cooperite (PtS), P = 10 GPa / PBEsol / lattice constant a: 3.356 Å / lattice constant c: 6.086 Å / density: 11.00 g/cm³ / mean distance to the nearest neighbour: 2.265 Å / shortest distance from S to its first shell of neighbours: 2.265 Å / longest distance from S to its first shell of neighbours: 2.265 Å; vs experiment: PtS (tetragonal, P42/mmc) at ambient pressure: a = 3.477 Å, density 10.25 g/cm³ (298 K)
ScInN2 (space group P4/mmm) / PBEsol / lattice constant a: 3.214 Å / lattice constant c: 4.600 Å / density: 6.564 g/cm³ / mean distance to the nearest neighbour: 2.272 Å / shortest distance from In to its first shell of neighbours: 2.272 Å / longest distance from In to its first shell of neighbours: 2.300 Å
anti-CdI2-type Ag₂F / PBEsol / lattice constant a: 2.946 Å / lattice constant c: 5.738 Å / density: 9.035 g/cm³ / mean distance to the nearest neighbour: 2.454 Å; vs experiment: a = 2.995, c = 5.712 Å (CdI2 type), density 8.6 g/cm³ (hexagonal)
hexagonal ordered Si₀.₅Sn₀.₅ (space group P6̄m2), -1.6% equibiaxial strain in (0001) / r2SCAN / lattice constant a: 4.164 Å / lattice constant c: 7.032 Å / density: 4.617 g/cm³ / mean distance to the nearest neighbour: 2.468 Å / shortest distance from Si to its first shell of neighbours: 2.362 Å / longest distance from Si to its first shell of neighbours: 2.574 Å